Computed values

Sc3AuC (Imma)
functional: DFT-r2SCAN
permittivity at 633 nm (ε1): 7.9
permittivity at 633 nm (ε2): 13